Crystal & Case & Functional & Remark & Work function Φ of the uncoated substrate [eV] \\
\hline
unmodified copper (100) & ordered monolayer of the thiol C10H5F17S (R-SH → RS* + ½ H2, R = 1H,1H,2H,2H-perfluorodecyl), Γ = 3.16 molecules nm⁻², 1/cell & optB88-vdW on rev-vdW-DF2 geometries & not checked against measurements; noisy by about 0.05 eV & 4.85 \\
bare Mo(110) & ordered monolayer of the alkyne C10H18 (R-C≡CH → RCC* + ½ H2, R = octyl), 4.77 molecules per nm², 1 per cell & optB88-vdW on rev-vdW-DF2 geometries & not checked against measurements; noisy by about 0.05 eV & 4.84 \\